First-principles data

compound; space group; case; theory; remark; result
Si(CH₃)₃(OC(CH₃)(CHC(CH₃)(O))) adsorbed on the Pt(111) surface; -; -; rev-vdW-DF2; -; "shortest O–Pt bond length between adsorbate and surface 2.17 Å; shortest C–Pt bond length between adsorbate and surface 2.12 Å; longest C–C bond in the adsorbed species 1.54 Å; length of the longest C-O bond within the adsorbed species 1.37 Å; intra-adsorbate O–Si bond length 1.69 Å; length of the longest Si-C bond within the adsorbed species 1.88 Å"
the gas-phase protolysis TaBr5 + HN(CH3)2 → Ta(N(CH3)2)Br4 + HBr; -; -; ωB97M-V//ωB97X-D3(BJ); "this method missed its lab check on activation energies; part of the path wasn't followed, so the barrier may be higher"; enthalpic barrier at 298 K from infinitely separated reactants along the singlet reaction path 29.2 kJ/mol
β-Si₃N₄(0001) (NH₂: 6.0 nm⁻², NH: 6.0 nm⁻²); -; band of the N-H stretch of weakly hydrogen-bonded NH bonded to two Si (3 modes per cell) at the reacting site before the step N-H* + HfCl4 → N-HfCl3* + HCl, cell area 1.5 nm²; rev-vdW-DF2; such values missed their lab check in r2SCAN+rVV10; intensity-weighted mean harmonic frequency 3260 cm⁻¹
reaction Ir(EtCp)(cod)* → Ir(cyclo[CCH2CH2CHCHCH2CH2CH])(EtCp)* + H* on Ir(111) precovered with 5.6 CO per nm²; -; 1.61 nm² cell, cod: 1,5-cyclooctadiene; RPBE//rev-vdW-DF2; "the barrier may be too high, as the path starts above the reactants' lowest state; the reactant is unbound in this method, so this means little"; energy barrier for the surface reaction from the adsorbed initial state 2.14 eV
clean Ru(0001); -; "band of the symmetric Ru-N stretch of N bonded to two C and two Ru (mixed with the motion of the slab's own bonds; one mode per cell) at the reacting site before the step SiMe3* → SiMe2* + Me* (earlier: SiMe3(NMe2) dissociates at its bond to NMe2), cell area 1.0 nm²"; rev-vdW-DF2; -; mean bond length ⟨r⟩ of the stretching bonds 2.157 Å
gaseous GeCl2F2; -; -; ωB97X-D3(BJ); -; electric dipole magnitude 1.20 D
α-quartz GeO2; P3121; Si on Ge's site next to Y on Ge's site, charge -1, atom: O with 1 Si at 1.58 Å and 1 Y at 2.10 Å, 1.6 Å from the defect; DFT-r2SCAN; -; "net Bader charge on O in the ground state -1.54 e; Bader charge difference Δq of O (defective minus pristine crystal) -0.28 e"
ScAl₃; Pm-3m; randomly distributed substitutional Ag on Al sites, 5.8 defects per 100 lattice sites, i.e. 8% of the Al sublattice; r2SCAN on PBEsol geometries; -; density of states at the Fermi level 0.30 states/(eV atom)
third activated complex of the reaction in which HCl splits the gallium–arsenic bond of Ga(OH)₂(H₂O)-AsH₂ (a cluster mimicking GaAs) in aqueous solution; -; "3 further explicit waters, etchant at 1 mol/L, its parts already together, a path on which the metal first binds the new group; at this point: Ga-As breaks"; B3LYP-D4/C-PCM; -; "length of the Ga–As bond to the leaving group 3.078 Å; imaginary-mode frequency ν_i (magnitude) 42 cm⁻¹"
CO-for-S substitution in a free-standing octahedral (1T) SnS₂ monolayer; -; -; r2SCAN+rVV10; "the same atoms are lower as another defect; such values missed their lab check"; "ε(2+/1+) − E_v -0.31 eV; E_c − ε(2+/1+) 2.27 eV; absolute (+2/+1) transition level (vacuum level = 0) -7.43 eV"
gaseous GeH3(NEt2); -; name: (diethylamino)germane; G0W0@ωB97X-D3(BJ)//ωB97X-D3(BJ); -; "binding energy of occupied level 1, counted from the highest, with levels of like energy grouped 8.4 eV; binding energy of occupied level 2, counted from the highest, with levels of like energy grouped 11.5 eV; binding energy of occupied level 3, counted from the highest, with levels of like energy grouped 12.1 eV; binding energy of occupied level 4, counted from the highest, with levels of like energy grouped 12.1 eV; binding energy of occupied level 5, counted from the highest, with levels of like energy grouped 12.3 eV; binding energy of occupied level 6, counted from the highest, with levels of like energy grouped 12.7 eV"
Si-O bond breaking by H₃PO₄(aq) plus H₃O⁺(aq) in SiO₂ modeled as a SiF₃-OSi(OH)₃ cluster; -; microsolvated by 3 additional H2O, c(preassociated etchant) = 1 mol/L, associative path; PBE0-D3(BJ)/SMD//B3LYP-D4; this method missed its lab check; "largest free energy barrier at 25 °C measured from the reactants or any preceding minimum 61.5 kJ/mol; log10(k_Eyring/s⁻¹) per bond at 25 °C with 1 mol/L pre-associated etchant 2.0"